First-principles data

rev-vdW-DF2//r2SCAN+rVV10 gives the removal of one surface atom as SiH(g) on Si<sub>0.5</sub>Ge<sub>0.5</sub>(100)-(2×1), with one H on each dimer atom (periodic surface cell, 1.23 nm² in area) (remark: not checked against measurements; an upper bound; one random arrangement of the alloy) an E<sub>removal</sub> (easiest site found, any ligands from the surface) of 5.72 eV.
rev-vdW-DF2//r2SCAN+rVV10 predicts that the removal of one surface atom as SiH(g) on H adsorbed on clean Si(111)-2×2 (adatom and rest-atom structure), 2.6 atoms/nm² (periodic surface cell, 1.53 nm² in area) (remark: not checked against measurements; a rebuilt layer, which a real surface needn't reach; an upper bound) has an E<sub>removal</sub> (easiest site found, any ligands from the surface) of 5.05 eV.